First-principles data

* beta-cristobalite SiO₂ [No. 122], uniaxial strain ∥ [110]: -1%: BKS (force field) strain energy 0.281 meV/atom, uniaxial stress (+ tensile, − compressive) -0.406 GPa
* GaAl₃N₂P₂ [No. 156], under biaxial strain of +1.5% in the (0001) plane: GGA-PBEsol strain energy 4.307 meV/atom, mean in-plane stress σ_∥ (positive = tensile) 2.917 GPa
* BaTeSe2 [P4mm], +2% biaxial strain in the (001) plane: LAK strain energy 10.23 meV/atom, mean in-plane stress σ_∥ (positive = tensile) 2.416 GPa
* SrAg₂S₂ [No. 141], uniaxial strain ∥ [110]: +2%: PET-OMat-S (machine-learned potential) strain energy 0.946 meV/atom, uniaxial stress (+ tensile, − compressive) 0.611 GPa
* Zn₄SSe₃ [No. 156], under biaxial strain of -1.5% in the (0001) plane: optB86b-vdW strain energy 4.186 meV/atom, mean in-plane stress σ_∥ (positive = tensile) -2.011 GPa
* BaCu₂GeSe₄ [No. 23], under biaxial strain of +1.5% in the (001) plane: r²SCAN strain energy 2.558 meV/atom, mean in-plane stress σ_∥ (positive = tensile) 1.032 GPa
* Cd₂Hg₃Te₅ [No. 160], under biaxial strain of -1% in the (0001) plane: GGA-PBEsol strain energy 1.616 meV/atom, mean in-plane stress σ_∥ (positive = tensile) -0.759 GPa
* SrTe [No. 194], uniaxial strain ∥ [112̄0]: +1.2%: GGA-PBEsol strain energy 0.654 meV/atom, uniaxial stress (+ tensile, − compressive) 0.489 GPa
* LaTaO4 [Cmc21], +3% biaxial strain in the (100) plane, other dimensions held: r²SCAN strain energy 19.67 meV/atom, mean in-plane stress σ_∥ (positive = tensile) 7.117 GPa
* Mg₂CdZnO₄ [No. 166], under uniaxial strain of +3% in the [0001] direction, other dimensions fixed: r²SCAN strain energy 8.888 meV/atom, uniaxial stress (+ tensile, − compressive) 9.222 GPa
* Ge3Si5 [P-4m2], +1.2% biaxial strain in the (110) plane: r²SCAN strain energy 3.009 meV/atom, mean in-plane stress σ_∥ (positive = tensile) 1.958 GPa
* W₃Te₄ [No. 176], uniaxial strain ∥ [11̄00]: +3%: PET-OMat-S (machine-learned potential) strain energy 6.571 meV/atom, uniaxial stress (+ tensile, − compressive) 2.630 GPa
* WMo₃S₈ [No. 187], [11̄00]–[0001] shear strain: +1.12%: r2SCAN+D3(BJ) strain energy 0.117 meV/atom, σ_shear 0.186 GPa
* W₂IrNi [No. 25], uniaxial strain ∥ [100]: -1.5%: PET-OMat-S (machine-learned potential) strain energy 4.071 meV/atom, uniaxial stress (+ tensile, − compressive) -6.219 GPa
* Mn₂Ge [No. 194], [0001]–[112̄0] shear strain: +4.5%: MACE-MPA-0 (machine-learned potential) strain energy 3.080 meV/atom, σ_shear 1.673 GPa
* Pb₂MgSSe₂ [No. 44], uniaxial strain ∥ [100]: -0.75%: GGA-PBEsol strain energy 0.314 meV/atom, uniaxial stress (+ tensile, − compressive) -0.540 GPa